Calculated properties

formula	system	method	remark	nuclear quadrupole coupling constant C_Q of ¹⁷O [MHz]	ηQ
InGaZnO4 (amorphous, low density, 5.24 g/cm³)	O atom (bonded to 1 Ga and 2 Zn at 1.84 to 1.92 Å), pristine, quenched model 4	DFT (r2SCAN)	such values missed their lab check; a learned potential made the glass	5.35	0.23